Computed values

gaseous SiH3(OPh), name: (phenoxy)silane / G0W0@ωB97X-D3(BJ)//ωB97X-D3(BJ) (remark: not checked against measurements) / binding energy of occupied level 17, counted from the highest, with levels of like energy grouped: 20.4 eV / binding energy of occupied level 18, counted from the highest, with levels of like energy grouped: 23.6 eV / binding energy of occupied level 19, counted from the highest, with levels of like energy grouped: 26.4 eV / binding energy of occupied level 20, counted from the highest, with levels of like energy grouped: 31.9 eV